DFT results

formula & space group & system & functional & result \\
\hline
monoclinic FePSe & P21/c, No. 14 & (001) slab, 5.3 Å thick & TM & work function Φ 4.95 eV \\
monoclinic KAl2NbO6 (potassium aluminum niobium oxide) & C2/c, No. 15 & (001) slab, 11.3 Å thick & TASK & E_vac − E_CBM 2.26 eV \\
trigonal plutonium trihydride & P-3m1, No. 164 & - & DFT (PBEsol) & density of states within about 0.4 eV of the Fermi energy 1.150 states/eV per atom; maximum site-projected spin moment 3.918 μ_B \\
cubic LiNa2F4 (lithium sodium fluoride) & Fd-3m, No. 227 & Na-site In, with 12.5% indium & DFT (PBEsol) & density of states within about 0.4 eV of the Fermi energy 1.246 states/eV per atom \\